Computed values

2H-CuInO2 in P63/mmc, hexagonal, point defect Cl_O; r2SCAN with HSE06 band edges; transition level above valence band (+1/0): 1.58 eV; transition level below conduction band (+1/0): 0.10 eV
Ba3In2O6 in I4/mmm, tetragonal, point defect N_O, Wyckoff position 8g (0, 0.5, 0.08), chemical potential limit giving the lowest defect formation energy; r2SCAN with HSE06 band edges; formation energy with Fermi level at valence band top (charge +1): 1.95 eV; formation energy with Fermi level at valence band top (charge 0): 2.55 eV; formation energy with Fermi level at valence band top (charge -1): 4.49 eV